Calculated properties

HSE06 gives the beryllium–magnesium complex (Be_Si–Mg_Si) in 4H-CSi (P6₃mc) (4H polytype, charge 0, spin 1, on the hexagonal site of Si and the hexagonal site of Si, about C1 symmetry, nucleus: C with 3 Si at 1.85 to 1.86 Å and 1 Mg at 2.16 Å, 3.39 Å from the atom with the most spin) (remark: may be spin-contaminated) a principal ¹³C hyperfine coupling constant of smallest magnitude of 4.28 MHz, a principal ¹³C hyperfine coupling constant of intermediate magnitude of 5.52 MHz, a ¹³C hyperfine principal value A_zz (largest in magnitude) of 56.8 MHz and a core-polarization contribution to the ¹³C isotropic hyperfine coupling constant of -21.0 MHz.

HSE06 gives a platinum substitutional in diamond (C) (charge +1, spin 1/2, about C3v symmetry, nucleus: C with 4 C at 1.52 to 1.55 Å, 2.26 Å from the atom with the most spin, mean of 3 alike) a principal ¹³C hyperfine coupling constant of smallest magnitude of 30.2 MHz, a principal ¹³C hyperfine coupling constant of intermediate magnitude of 30.3 MHz, a ¹³C hyperfine principal value A_zz (largest in magnitude) of 41.6 MHz and a core-polarization contribution to the ¹³C isotropic hyperfine coupling constant of -3.19 MHz.

HSE06 gives a carbon-on-oxygen substitution in rutile O₂Sn (P4₂/mnm) (charge +3, spin 1/2, about C1 symmetry, nucleus: C with 2 O at 1.37 to 1.38 Å and 1 Sn at 2.18 Å, part of the defect and with the most spin) (remark: this charge is never the stable one; a lower, rearranged state exists) a principal ¹³C hyperfine coupling constant of smallest magnitude of 48.1 MHz, a principal ¹³C hyperfine coupling constant of intermediate magnitude of 50.3 MHz, a ¹³C hyperfine principal value A_zz (largest in magnitude) of 205 MHz and a core-polarization contribution to the ¹³C isotropic hyperfine coupling constant of -57.5 MHz.